At the HSE06 hybrid DFT level, F6 Li1 Pd1 Rb1 (P312) shows a formation energy from the elements of -2.19 eV/atom.